{"formula": "CrN₂", "sg": "P6₃/mmc", "xc": "HSE06", "calculated maximum gap around the Fermi energy [eV]": 0.753, "calculated energy gap between occupied and unoccupied states [eV]": 0.753}
{"formula": "MgZnSn₂As₄", "sg": "I4̄", "case": "Si replacing As, 1 in 16", "xc": "r2SCAN", "calculated maximum gap around the Fermi energy [eV]": 0.438, "calculated energy gap between occupied and unoccupied states [eV]": 0.000}